Calculated properties

When β-MoB is calculated with DFT-r2SCAN, the net spin moment is 0.00 μ_B/atom.

We ran r²SCAN+U on W4MoO12 in P1 and found that its net spin moment is 0.00 μ_B/atom.

When orthorhombic HgTl5Te2 in Pbam, no. 55 is calculated with DFT-r2SCAN, the net spin moment is 0.00 μ_B/atom.

When marcasite-type FeP2 is calculated with r²SCAN+rVV10, the net spin moment is 0.00 μ_B/atom.

When Zr3GeO8 in I-42m is calculated with DFT-r2SCAN, the net spin moment is 0.00 μ_B/atom.

We ran r²SCAN+rVV10 on orthorhombic NdScSe3 in Pnma, no. 62 (remark: 4f moments left out) and found that its net spin moment is 0.00 μ_B/atom.

We ran r²SCAN+rVV10 on Pr4Pt3Te in P63/mmc (remark: 4f moments left out) and found that its net spin moment is 0.00 μ_B/atom.

When monoclinic Te3Se in C2/m, no. 12 is calculated with rev-vdW-DF2, the net spin moment is 0.00 μ_B/atom.

When tetragonal YNbSi in P4/nmm, no. 129 is calculated with DFT-PBEsol (remark: the magnetic order is undecided), the net spin moment is 0.17 μ_B/atom.

We ran r²SCAN+rVV10 on orthorhombic LaScO3 and found that its net spin moment is 0.00 μ_B/atom.

When tetragonal CaBe2N2 in I4/mcm, no. 140 is calculated with DFT-r2SCAN, the net spin moment is 0.00 μ_B/atom.

When tetragonal In11Se16 in P-4m2, no. 115 is calculated with DFT-r2SCAN, the net spin moment is 0.00 μ_B/atom.